DFT results

When rhombohedral GeSi3 (space group R-3m, No. 166) is calculated with the study of doping limits (r²SCAN, against HSE06's band edges), the VBM-referenced Fermi energy at the hole-doping limit is -1.52 eV and the n-type dopability limit below the conduction-band minimum (CBM) is -1.14 eV. We ran the study of doping limits (r²SCAN, against HSE06's band edges) on monoclinic NaLiMgSiTe4 (space group Pc, No. 7) and found that its VBM-referenced Fermi energy at the hole-doping limit is 0.65 eV, its n-type dopability limit below the conduction-band minimum (CBM) is 1.02 eV and its lower of the two doping limits, each measured into the gap from its band edge is 0.65 eV. When Pb2TeO6 (space group P312) is calculated with the study of doping limits (r²SCAN, against HSE06's band edges), the VBM-referenced Fermi energy at the hole-doping limit is 0.74 eV and the n-type dopability limit below the conduction-band minimum (CBM) is 0.33 eV. When orthorhombic SnGeTe2 (space group Pmn2_1, No. 31) is calculated with the study of doping limits (r²SCAN+rVV10, against HSE06's band edges), the VBM-referenced Fermi energy at the hole-doping limit is -0.54 eV and the n-type dopability limit below the conduction-band minimum (CBM) is 0.16 eV. When tetragonal SnGeO4 (space group I4_1md, No. 109) is calculated with the study of doping limits (r²SCAN, against HSE06's band edges), the VBM-referenced Fermi energy at the hole-doping limit is 0.90 eV and the n-type dopability limit below the conduction-band minimum (CBM) is -1.73 eV. When rhombohedral SrSnN2 (strontium tin nitride) (space group R-3m, No. 166) is calculated with the study of doping limits (r²SCAN+rVV10, against HSE06's band edges), the VBM-referenced Fermi energy at the hole-doping limit is 1.25 eV and the n-type dopability limit below the conduction-band minimum (CBM) is -0.01 eV. When orthorhombic cuprous iodide (space group Pnma, No. 62) is calculated with the study of doping limits (r²SCAN, against HSE06's band edges), the VBM-referenced Fermi energy at the hole-doping limit is -0.35 eV and the n-type dopability limit below the conduction-band minimum (CBM) is 2.01 eV. When In4AlSbAs4 (space group I-4) is calculated with the study of doping limits (r²SCAN, against HSE06's band edges), the VBM-referenced Fermi energy at the hole-doping limit is -0.36 eV and the n-type dopability limit below the conduction-band minimum (CBM) is -0.91 eV. When monoclinic LiMgAlSi3As6 (space group P2_1, No. 4) is calculated with the study of doping limits (r²SCAN, against HSE06's band edges), the VBM-referenced Fermi energy at the hole-doping limit is 0.68 eV, the n-type dopability limit below the conduction-band minimum (CBM) is 0.78 eV and the lower of the two doping limits, each measured into the gap from its band edge is 0.68 eV. We ran the study of doping limits (r²SCAN, against HSE06's band edges) on monoclinic BaCa(O2)2 (space group P2_1/c, No. 14) and found that its VBM-referenced Fermi energy at the hole-doping limit is -0.29 eV. When trigonal dithallium oxide (space group P-3m1, No. 164) is calculated with the study of doping limits (r²SCAN+rVV10, against HSE06's band edges), the VBM-referenced Fermi energy at the hole-doping limit is 0.01 eV and the n-type dopability limit below the conduction-band minimum (CBM) is -0.88 eV. When hexagonal CsPrO2 (cesium praseodymium oxide) (space group P6_3/mmc, No. 194) is calculated with the study of doping limits (r²SCAN, against HSE06's band edges), the VBM-referenced Fermi energy at the hole-doping limit is 0.74 eV and the n-type dopability limit below the conduction-band minimum (CBM) is 0.45 eV.